Relaxed structures from a DFT study of an O vacancy near the interface of HfO2 on GaAs(110)

They can include metastable forms and reference structures, such as a clean host or a free molecule. Learned potentials proposed many of the starting structures, and made any amorphous part.

A reaction's end (As48Ga48H5Hf39O77, charge +1), relaxed in HSE06:
217
Lattice="11.3358 0 0 0 12.0234 0 -0.0142 0.5917 27.5038" pbc="T T T"
As 7.047 0.126 0.002
Ga 8.215 2.28 0.127
As 1.243 0.12 0.299
As 6.903 4.383 0.298
Ga 2.827 2.063 0.438
As 1.31 4.053 0.436
Ga 8.69 10.387 0.481
Ga 8.509 6.177 0.642
Ga 2.66 10.172 0.573
As 1.284 8.096 0.711
As 7.335 8.327 0.664
Ga 2.619 6.04 0.796
Ga 5.844 0.194 2.209
As 9.812 2.184 2.213
Ga 0.013 0.234 2.407
As 4.291 2.123 2.423
Ga 5.654 4.177 2.427
As 4.307 10.248 2.378
Ga 11.308 4.091 2.483
As 4.312 6.212 2.505
Ga 5.696 8.243 2.519
As 9.952 6.144 2.578
As 9.953 10.256 2.558
Ga 11.249 8.208 2.709
Ga 8.513 2.159 4.33
As 1.427 0.212 4.432
As 7.073 0.173 4.366
As 7.074 4.148 4.438
As 1.459 4.15 4.441
Ga 2.866 10.241 4.412
Ga 2.914 2.16 4.458
Ga 2.851 6.183 4.494
Ga 8.471 6.154 4.527
As 7.098 8.195 4.518
Ga 8.49 10.222 4.516
As 1.468 8.209 4.56
Ga 5.682 0.171 6.392
As 9.926 2.175 6.371
Ga 0.028 4.166 6.447
As 4.249 10.204 6.444
Ga 0.018 0.182 6.461
As 4.263 2.163 6.496
Ga 5.676 4.162 6.466
As 4.271 6.174 6.495
As 9.938 6.172 6.491
Ga 0.014 8.188 6.537
Ga 5.665 8.197 6.503
As 9.942 10.194 6.5
Ga 8.514 2.173 8.391
As 7.116 12.177 8.386
Ga 2.836 2.157 8.498
As 1.437 4.173 8.463
As 7.092 4.168 8.474
Ga 2.854 6.171 8.499
Ga 8.512 6.172 8.49
As 1.443 8.172 8.525
As 7.096 8.186 8.501
Ga 2.835 10.201 8.463
Ga 8.535 10.176 8.512
As 1.4 12.192 8.505
As 9.95 2.197 10.4
Ga 5.693 12.182 10.37
As 4.248 2.14 10.505
Ga 0.046 4.183 10.478
Ga 5.645 4.153 10.469
As 4.277 6.183 10.506
As 9.912 6.156 10.502
Ga 0.028 8.129 10.528
Ga 5.67 8.207 10.499
As 9.968 10.14 10.535
As 4.23 10.196 10.478
Ga -0.005 12.193 10.543
As 7.299 12.179 12.253
Ga 8.508 2.291 12.358
As 1.459 4.132 12.491
As 7.001 4.195 12.514
Ga 8.424 6.176 12.456
As 1.454 8.093 12.548
As 7.005 8.173 12.547
Ga 8.541 10.079 12.531
Ga 2.744 10.182 12.463
Ga 2.904 2.138 12.581
Ga 2.919 6.091 12.55
As 1.397 12.207 12.589
Ga 5.666 12.074 13.942
As 10.15 2.393 14.279
Ga 11.17 8.148 14.384
As 4.103 10.241 14.425
As 9.781 6.132 14.467
Ga 11.176 12.196 14.526
As 4.314 2.02 14.586
Ga 5.624 4.12 14.582
Ga 5.541 8.244 14.559
Ga 0.417 4.562 14.7
As 4.121 6.165 14.729
As 9.833 10.168 14.683
H 9.076 2.2 15.364
O 6.448 11.655 15.621
H 6.442 8.383 15.834
O 7 4.098 15.99
O 0.474 7.955 16.326
O 0.167 0.615 16.456
Hf 4.364 11.939 16.626
Hf 8.337 5.563 16.721
Hf 1.779 6.389 16.665
O 8.648 7.921 17.223
Hf 10.41 2.226 17.349
O 9.108 3.79 17.304
Hf 10.233 9.054 17.309
O 6.536 6.259 17.45
Hf 7.232 11.577 17.388
O 3.035 1.195 17.465
O 5.844 1.174 17.497
O 2.752 10.741 17.494
O 8.505 1.281 17.604
Hf 6.933 2.828 17.638
O 2.886 4.918 17.583
O 3.251 7.481 17.581
O 5.373 10.511 17.799
O 9.005 10.652 17.827
O 5.072 3.775 17.866
H 0.677 4.549 17.999
O 0.393 5.489 17.984
Hf 4.67 5.895 18.036
O 0.988 2.691 18.072
Hf 1.3 12.128 18.052
Hf 3.188 3.016 18.355
Hf 3.743 9.303 18.499
O 8.766 5.958 18.708
O 0.091 10.432 18.662
Hf 7.414 7.558 18.914
O 10.815 1.028 19.011
O 10.713 7.895 19.002
O 5.251 7.734 19.205
O 7.294 11.816 19.491
Hf 9.359 11.767 19.573
O 7.16 3.231 19.657
Hf 10.54 5.901 19.695
O 10.474 3.678 19.789
O 7.617 9.273 19.838
O 1.926 0.788 19.92
O 2.17 9.076 19.854
O 4.322 2.174 20.031
O 2.232 3.811 19.996
O 4.906 5.237 19.987
O 4.209 10.379 20.215
Hf 0.688 2.487 20.397
Hf 0.17 9.14 20.355
Hf 6.287 10.516 20.646
O 7.234 6.828 20.813
O 8.991 1.326 20.934
Hf 8.78 3.461 20.935
Hf 5.526 3.456 20.975
O 0.668 6.391 21.04
O 10.127 10.619 21.03
Hf 3.47 0.619 21.229
O 9.37 5.393 21.237
Hf 5.258 6.816 21.267
O 3.289 7.083 21.445
Hf 2.283 5.181 21.574
O 5.405 12.145 21.601
O 10.064 8.086 21.658
Hf 3.122 9.182 21.749
O 5.286 8.841 21.869
O 0.173 1.33 22.045
O 0.938 3.711 22.108
O 7.217 4.361 22.113
O 4.113 4.295 22.242
O 1.14 8.927 22.212
O 7.534 10.889 22.315
O 3.038 11.087 22.544
O 2.913 1.884 22.589
Hf 8.141 6.312 22.614
O 5.929 2.342 22.712
Hf 9.208 9.616 22.72
O 9.321 3.036 22.843
Hf 9.682 0.945 22.852
Hf 0.192 7.269 23.069
O 5.881 6.535 23.181
O 7.74 8.314 23.316
O 1.78 5.925 23.379
Hf 6.255 12.304 23.393
O 9.969 6.092 23.624
Hf 0.974 2.423 23.73
O 10.04 11.182 23.762
Hf 5.793 8.671 23.912
O 3.528 8.865 23.941
O 7.918 1.167 24.016
Hf 4.233 3.059 23.977
Hf 7.608 3.211 24.023
O 10.253 8.634 24.164
O 5.535 10.629 24.275
O 4.596 0.972 24.487
O 7.802 5.351 24.494
Hf 3.417 11.398 24.546
O 10.726 1.473 24.584
O 1.72 12.459 24.652
O 2.427 3.242 24.83
O 4.012 5.059 24.791
O 0.186 4.26 24.883
O 5.928 3.555 25.018
Hf 5.816 5.699 25.229
O 0.873 7.307 25.158
Hf 2.03 5.272 25.289
O 0.95 9.899 25.325
Hf 9.823 5.114 25.385
Hf 11.304 11.692 25.391
O 5.695 7.645 25.557
Hf 2.537 8.564 25.677
O 8.819 3.399 25.783
Hf 10.721 8.601 26.079
O 3.41 10.341 26.299
O 3.102 6.791 26.413
O 9.735 6.812 26.568
O 10 10.458 26.58
H 3.878 2.639 26.788
H 6.419 8.86 26.974
